Computed values

Co4 Hf1 Zr1 in No. 216 was studied in DFT (r2SCAN), where its nearest-neighbour Co–Co distance equals 2.44 Å, its NN Hf–Co separation equals 2.87 Å and its NN Zr–Co separation equals 2.87 Å.
Within r2SCAN+rVV10, Ca2 Ge1 Se4 in No. 40 is found to have a NN Ge–Se separation of 2.35 Å and a NN Ca–Se separation of 2.85 Å.
Al3 Ti1 V12 in No. 47 was studied in DFT (r2SCAN), where its nearest-neighbour V–V distance equals 2.30 Å, its NN V–Al separation equals 2.67 Å and its NN Ti–V separation equals 2.68 Å.
Within DFT (r2SCAN), Bi1 Ca2 Pd5 in No. 107 is found to have a NN Pd–Bi separation of 2.81 Å, a nearest-neighbour Pd–Pd distance of 2.81 Å and a NN Ca–Pd separation of 2.91 Å.
Within DFT (r2SCAN), S3 Sc2 Sr1 in No. 164 is found to have a NN Sc–S separation of 2.61 Å and a NN Sr–S separation of 2.91 Å.
Within DFT (r2SCAN), F2 K1 Nb1 O2 in No. 11 is found to have a NN Nb–O separation of 1.80 Å, a NN Nb–F separation of 2.01 Å and a NN K–F separation of 2.59 Å.
Within DFT (r2SCAN), Am1 Ba2 O6 Te1 in No. 148 is found to have a NN Te–O separation of 1.96 Å, a NN Am–O separation of 2.26 Å and a NN Ba–O separation of 2.72 Å.
Ca1 Mg1 Sn6 in No. 123 was studied in DFT (r2SCAN), where its NN Mg–Sn separation equals 3.27 Å, its nearest-neighbour Sn–Sn distance equals 3.27 Å and its NN Ca–Sn separation equals 3.33 Å.
Sc8Cu2Zn in C2/m was studied in DFT (r2SCAN), where its nearest-neighbour Cu–Cu distance equals 2.64 Å, its NN Sc–Cu separation equals 2.71 Å and its NN Sc–Zn separation equals 2.84 Å.
Co2 O6 Pa1 Tl1 in No. 63 was studied in r2SCAN+U, where its NN Co–O separation equals 1.77 Å, its NN Pa–O separation equals 2.14 Å and its NN Tl–O separation equals 2.83 Å.
Within DFT (r2SCAN), LaCu in Cmcm is found to have a nearest-neighbour Cu–Cu distance of 2.65 Å and a NN La–Cu separation of 2.97 Å.
Cu1 F12 K4 Ni3 in No. 229 was studied in r2SCAN+U, where its NN Ni–F separation equals 2.00 Å, its NN Cu–F separation equals 2.01 Å and its NN K–F separation equals 2.84 Å.
Cr12 Fe3 S20 in No. 2 was studied in DFT (r2SCAN), where its NN Cr–S separation equals 2.34 Å and its NN Fe–S separation equals 2.43 Å.
Within DFT (r2SCAN), Cd1 P1 Pd5 in No. 123 is found to have a NN Pd–P separation of 2.41 Å and a NN Pd–Cd separation of 2.78 Å.
Within DFT (r2SCAN), Cd2 K3 O6 Rh1 in No. 12 is found to have a NN Rh–O separation of 2.00 Å, a NN Cd–O separation of 2.33 Å and a NN K–O separation of 2.61 Å.
Within DFT (r2SCAN), Li1 Ru1 Si1 Ta1 in No. 216 is found to have a NN Li–Ta separation of 2.60 Å, a NN Ru–Si separation of 2.60 Å and a NN Ta–Ru separation of 2.60 Å.
Ac3 Ga6 O14 in No. 150 was studied in DFT (r2SCAN), where its NN Ga–O separation equals 1.80 Å and its NN Ac–O separation equals 2.49 Å.
Within r2SCAN+rVV10, Tl4Ce3InSe8 in R-3m is found to have a NN In–Se separation of 2.85 Å, a NN Ce–Se separation of 2.95 Å and a NN Tl–Se separation of 3.28 Å.
Within r2SCAN+U, BiNi4O8 in R-3 is found to have a NN Ni–O separation of 1.88 Å and a NN Bi–O separation of 2.16 Å.
LiMgPdSn-type TiFeCoAl was studied in DFT (r2SCAN), where its NN Fe–Al separation equals 2.49 Å, its NN Ti–Co separation equals 2.49 Å and its NN Ti–Fe separation equals 2.49 Å.
Fe1 P2 W1 in No. 194 was studied in DFT (r2SCAN), where its NN Fe–P separation equals 2.32 Å and its NN W–P separation equals 2.45 Å.
Within r2SCAN+rVV10, As1 Cs2 Rb1 in No. 194 is found to have a NN Rb–As separation of 3.50 Å and a NN Cs–As separation of 3.75 Å.
Within DFT (r2SCAN), Au1 La4 N2 in No. 63 is found to have a NN La–N separation of 2.49 Å and a NN La–Au separation of 2.99 Å.
Within DFT (r2SCAN), Al5 Ca1 Mg7 in No. 44 is found to have a nearest-neighbour Al–Al distance of 2.78 Å, a NN Mg–Al separation of 2.86 Å, a nearest-neighbour Mg–Mg distance of 2.94 Å and a NN Ca–Mg separation of 3.43 Å.